Simulation summary

Within PBEsol ΔSCF on r2SCAN geometries, a vacancy of Ga next to interstitial H in InGaZnO4 (P2/m) (Ga and Zn ordered in rows, charge -2, atom: O with 1 Ga at 1.81 Å and 2 Zn at 1.90 to 2.02 Å, 2.1 Å from the defect) (remark: such values missed their lab check) is found to have a ΔEB(O 1s) relative to the same site in the perfect lattice of -1.67 eV and an O 1s XPS chemical shift vs. the mean of all oxygen sites in the defect-free crystal of -1.40 eV.